Task: estimate the r2SCAN result for tetragonal MgNiPd₂(101) (P4/mmm).
Answer: surface energy 1.6 J/m²